With r2SCAN+rVV10, we obtain for hydroxylated MgO(111), with 13.1 bridging OH per nm², after adsorbing 6.6 HCl per nm² (0.92 nm² cell) (remark: a rebuilt layer, which a real surface needn't reach) a ⟨q_Bader⟩ before modification, surface O sites taking up 1 added H of -1.58 e, a mean Bader charge of surface O bonded to 1 added H, after modification of -1.43 e, an average backbond length to Mg before the modification for surface O bound to 1 of the added H (intact backbonds only) of 2.076 Å and a mean d(O–Mg) of intact back bonds, post-modification, surface O with 1 added H of 2.176 Å.
Calculations on the reconstructed clean β-Si3N4(0001) surface after adsorption of 5.3 Cl/nm² (1.50 nm² cell) with r2SCAN+rVV10 (remark: a rebuilt layer, which a real surface needn't reach) yield a ⟨q_Bader⟩ before modification, surface Si sites taking up 1 added Cl of 3.10 e, a mean Bader charge of surface Si bonded to 1 added Cl, after modification of 3.16 e, an average backbond length to N before the modification for surface Si bound to 1 of the added Cl (intact backbonds only) of 1.724 Å and a mean d(Si–N) of intact back bonds, post-modification, surface Si with 1 added Cl of 1.733 Å.
With r2SCAN+rVV10, we obtain for the clean GaAs(110) surface after uptake of 17.7 F atoms/nm² (1.35 nm² cell) (remark: a rebuilt layer, which a real surface needn't reach) a mean net Bader charge before modification, lifted surface As atoms bonded to 4 added F atoms of -0.63 e and a mean Bader charge on the modified surface, lifted As bonded to 4 added F of 2.08 e.
Calculations on HF/4H-SiC(11-20) at 7.5 HF nm⁻², from the clean surface (1.07 nm² cell) with r2SCAN+rVV10 yield a ⟨q_Bader⟩ before modification, surface Si sites taking up 1 added F of 2.75 e, a mean Bader charge of surface Si bonded to 1 added F, after modification of 3.05 e, an average backbond length to C before the modification for surface Si bound to 1 of the added F (intact backbonds only) of 1.792 Å and a mean d(Si–C) of intact back bonds, post-modification, surface Si with 1 added F of 1.855 Å.
With r2SCAN+rVV10, we obtain for initially bare CoSi2(111), ending in a Si-Co-Si trilayer, after adsorbing 0.9 I per nm² (1.10 nm² cell) a ⟨q_Bader⟩ before modification, surface Si sites taking up 1 added I of 0.41 e, a mean Bader charge of surface Si bonded to 1 added I, after modification of 0.59 e, an average backbond length to Co before the modification for surface Si bound to 1 of the added I (intact backbonds only) of 2.264 Å and a mean d(Si–Co) of intact back bonds, post-modification, surface Si with 1 added I of 2.261 Å.
Calculations on I-covered (11.5 per nm²) rearranged C54-TiSi2(001), starting from the bare surface (1.57 nm² cell) with r2SCAN+rVV10 (remark: a rebuilt layer, which a real surface needn't reach) yield a mean net Bader charge before modification, lifted surface Ti atoms bonded to 3 added I atoms of 1.23 e, a mean Bader charge on the modified surface, lifted Ti bonded to 3 added I of 1.46 e, an avg. Ti–Si backbond length, pre-modification (only bonds left intact, raised surface Ti with 3 added I attached) of 2.605 Å and a ⟨d(Ti–Si)⟩ after modification (unbroken back bonds, lifted surface Ti bound to 3 added I) of 2.571 Å.
With r2SCAN+rVV10, we obtain for initially clean amorphous InGaZnO4 after adsorption of 6.0 HCl/nm² (1.16 nm² cell) (remark: a rebuilt layer, which a real surface needn't reach; one patch of a glass that a learned potential made) a mean net Bader charge before modification, lifted surface O atoms bonded to 2 added H atoms of -1.22 e and a mean Bader charge on the modified surface, lifted O bonded to 2 added H of -1.20 e.
With r2SCAN+rVV10, we obtain for a rearranged form of fluorinated wurtzite ZnO(10-10), with F, after adsorbing 1.5 HF per nm² (1.34 nm² cell) (remark: a rebuilt layer, which a real surface needn't reach) a mean net Bader charge before modification, lifted surface O atoms bonded to 2 added H atoms of -1.28 e, a mean Bader charge on the modified surface, lifted O bonded to 2 added H of -1.25 e, an avg. O–Zn backbond length, pre-modification (only bonds left intact, raised surface O with 2 added H attached) of 1.995 Å and a ⟨d(O–Zn)⟩ after modification (unbroken back bonds, lifted surface O bound to 2 added H) of 2.210 Å.
With r2SCAN+rVV10, we obtain for initially bare ZrN(100), after replacing 1.2 N per nm² by 3 F each (0.84 nm² cell) a ⟨q_Bader⟩ before modification, surface Zr sites taking up 1 added F of 1.99 e, a mean Bader charge of surface Zr bonded to 1 added F, after modification of 2.01 e, an average backbond length to N before the modification for surface Zr bound to 1 of the added F (intact backbonds only) of 2.263 Å and a mean d(Zr–N) of intact back bonds, post-modification, surface Zr with 1 added F of 2.286 Å.